Q: What does HSE06 (relaxed in HSE06) + transition-state theory with r²SCAN prefactors give for oxygen vacancy in 1:3:2 amorphous In-Ga-Zn oxide (In:Ga:Zn cation ratio) (168-atom sample no. 7) (remark: a learned potential made the glass; not checked against measurements; the highest saddle's energy is only estimated)?
A: The activation energy for defect diffusion (charge +2, 100–400 °C) is 1.33 eV and the log10 of the pre-exponential factor of the diffusion coefficient in cm²/s, q = +2, from 100 to 400 °C is -1.3.

Task: estimate the scalar-relativistic PBE0 result for a neutral La atom interacting with a neutral Lu atom in vacuum (lowest electronic state found, relative to the separate atoms) (remark: not checked against measurements).
Answer: pair interaction energy at an interatomic distance of 2.6 Å -1.422 eV

Task: estimate the r²SCAN + T-matrix and Boltzmann transport result for Fe on Ga's site in zinc-blende GaAs (space group F-43m) (neutral, 5 unpaired electrons) (remark: this method missed its lab check; leaves out scattering by the defect's spin or reorientation; the change in the bonds probably reaches beyond the atoms calculated).
Answer: lattice thermal conductivity at 300 K for a defect concentration of 1 × 10¹⁷ cm⁻³ 42.6 W/(m K), phononic thermal conductivity at 300 K with 1 × 10¹⁸ defects per cubic centimeter 42.5 W/(m K), κL at 300 K with 1 × 10¹⁹ defects/cm³ 41.7 W/(m K), lattice thermal conductivity (LTC) with 1 × 10^20 defects/cm^3 at T = 300 K 36.0 W/(m K) and lattice thermal conductivity at 300 K for a defect concentration of 1 × 10²¹ cm⁻³ 19.7 W/(m K)

Task: estimate the r²SCAN + transition-state theory with a kT/h prefactor result for a Si dangling bond (backed by three Si) near the interface of SiO2 on Si0.75Ge0.25(001) strained to Si (0.8 Å into the Si0.75Ge0.25 from interface 2, total charge 0, reaction: Si-H → bare Si + H in a nearby bond) (remark: one path at one site in one model; the same calculation in HSE06 missed its lab check).
Answer: log₁₀ of the forward reaction rate (s⁻¹) including zero-point energy at 125 °C -15.8 and log₁₀ of the forward reaction rate (s⁻¹) including zero-point energy at 400 °C -3.9

Task: estimate the RPBE on rescaled r²SCAN geometries result for a free-standing 0.47 nm thick (10-10) film of Os (space group P63/mmc) (4 atomic layers, both faces Os-terminated and cut 0.79 Å above the next layer) (remark: this method missed its lab check on elements' work functions).
Answer: Φ 4.91 eV

Task: estimate the r²SCAN-D4//ωB97X-D3(BJ) result for the gas-phase dissociative ionization e⁻ + MoOBr3 → MoBr3 + O⁺ + 2 e⁻ (remark: not checked against measurements).
Answer: thermochemical threshold at 0 K 20.03 eV

Q: What does ωB97M-V//ωB97X-D3(BJ) give for the reaction WOBr3(g) + e⁻ → WBr3⁺(g) + O⁻(g) + e⁻ (remark: not checked against measurements; a ground state's spin is unsure)?
A: The thermochemical threshold at 0 K is 13.53 eV.

Q: What does B2GP-PLYP-D3(BJ)//ωB97X-D3(BJ) give for the gas-phase dissociative ionization e⁻ + TaF5(SMe2) → TaF4(SMe2) + F⁺ + 2 e⁻ (remark: not checked against measurements)?
A: The thermochemical threshold at 0 K is 23.63 eV.